fluorinated monoclinic HfO2(001), with 7.6 bridging F per nm², O atom (bonded to H and C; donating an H bond to O) of intact adsorbed acetic acid, coverage 0.95 per nm²
functional: r²SCAN ΔSCF on r²SCAN+rVV10 geometries
remark: its lab check passed, but had no case like this; one of several forms of this termination; the surface is metastable, as it has a lower form
O 1s binding energy (referenced to the vacuum level of the adsorbate-free surface, calibrated to one measured line): 539.28 eV
E<sub>B</sub>(O 1s) − E<sub>B</sub>(substrate O 1s): 2.84 eV
initial-state term of ΔE<sub>B</sub>(O 1s) relative to the substrate line: 1.27 eV
final-state contribution to the O 1s core-level shift relative to the substrate peak: 1.57 eV

surface-hydroxylated (0001) α-Al<sub>2</sub>O<sub>3</sub> (areal density of bridging OH = 15.3 nm⁻²), surface O atom (bonded to H and 2 Al, and to Ga of the adsorbate; donating 2 H bonds to O; 0.1 Å above the adsorbate-free surface's top heavy atom) beside the adsorbed product of the step O-H* + GaEt3 → O-GaEt2* + C2H6, coverage 0.73 per nm²
functional: r²SCAN ΔSCF on r²SCAN+rVV10 geometries
remark: its lab check passed, but had no case like this; the product may have lower forms
O 1s binding energy (referenced to the vacuum level of the adsorbate-free surface, calibrated to one measured line): 536.23 eV
E<sub>B</sub>(O 1s) − E<sub>B</sub>(substrate O 1s): 1.99 eV
initial-state term of ΔE<sub>B</sub>(O 1s) relative to the substrate line: 1.62 eV
final-state contribution to the O 1s core-level shift relative to the substrate peak: 0.37 eV